DFT results

With r²SCAN, we obtain for an As antisite on the Ga site next to a B dopant on a Ga site in zincblende GaAs (charge +2, Cs symmetry, local vibrational mode: the 2nd highest of 3) a Δω_harm (¹¹B→¹⁰B at defect B) of 22.7 cm-1.